Computed values

Within r2SCAN, a L10 IrTa(110) slab (10.1 Å film) is found to have a density of states within about 0.2 eV of the Fermi level of 1.006 states/eV per atom.
Within r²SCAN+SOC, AuSiY in P6̄m2 is found to have a density of states within about 0.2 eV of the Fermi level of 0.477 states/eV per atom and a mean Fermi velocity of 5.398 10⁵ m/s.
Within MS-PBEl, an Ag₂InZr(110) slab in P4mm (9.0 Å film) is found to have a density of states within about 0.2 eV of the Fermi level of 0.786 states/eV per atom.
Within r2SCAN, an AuPt(001) slab in P4/nmm (8.1 Å film) is found to have a density of states within about 0.2 eV of the Fermi level of 1.053 states/eV per atom.
an IrLa₄Ru(100) slab in Cmmm (14.1 Å film) was studied in r²SCAN+SOC, where its density of states within about 0.2 eV of the Fermi level equals 0.660 states/eV per atom.
Within rev-vdW-DF2, the (101) surface of Cu4As in I4/m (9.3 Å film) is found to have a density of states within about 0.2 eV of the Fermi level of 0.268 states/eV per atom.
Within vdW-DF3-opt2, Ba2In2Bi2P in C2/m is found to have a density of states within about 0.2 eV of the Fermi level of 0.287 states/eV per atom.
The (110) surface of Pt3Ni in Pmmm (8.8 Å film) was studied in r²SCAN+rVV10, where its density of states within about 0.2 eV of the Fermi level equals 0.972 states/eV per atom, its spin polarisation near the Fermi level equals -30.61 % and its largest spin moment on one atom equals 1.161 μB.
HfZn₅Zr₄ in P4/mmm was studied in optB88-vdW, where its density of states within about 0.2 eV of the Fermi level equals 0.259 states/eV per atom.
Within SG4, a PdTl₂(101) slab in I4/mcm (4.4 Å film) is found to have a density of states within about 0.2 eV of the Fermi level of 0.436 states/eV per atom.
Within r2SCAN, an AlLaMgPd₂(100) slab in P4/nmm (8.5 Å film) is found to have a density of states within about 0.2 eV of the Fermi level of 0.599 states/eV per atom.
a Ba₂Cu₃O₂Se₂(100) slab in I4/mmm (6.0 Å film) was studied in PBEsol (remark: doubtful), where its density of states within about 0.2 eV of the Fermi level equals 0.292 states/eV per atom.
Within PBEsol, a Fe₂GeMn(110) slab in F4̄3m (6.0 Å film) is found to have a density of states within about 0.2 eV of the Fermi level of 0.888 states/eV per atom, a spin polarisation near the Fermi level of -13.90 % and a largest spin moment on one atom of 3.072 μB.
a BiInS₂(100) slab in P2₁/m (12.5 Å film) was studied in HSE06, where its density of states within about 0.2 eV of the Fermi level equals 0.096 states/eV per atom.
a Mo₅TaV₄(101) slab in P4/mmm (9.0 Å film) was studied in TASK, where its density of states within about 0.2 eV of the Fermi level equals 0.808 states/eV per atom.
Within MS1, AlAu₂Sr₂ in Fdd2 is found to have a density of states within about 0.2 eV of the Fermi level of 0.620 states/eV per atom.